DFT results

## anatase (TiO2), substitutional nickel impurity at the titanium site
DD-RSH-CAM results
remark: this charge state isn't settled
off-center distance of the Ni dopant, charge state +4: 0.40 Å